Calculated properties

Crystal; Space group; Case; Functional; ΔE_sub [eV]
Sc6SiSe3S2; C2/m; titanium substituting for scandium (site 2 of 2), substituted fraction x = 1/18; r2SCAN; 1.44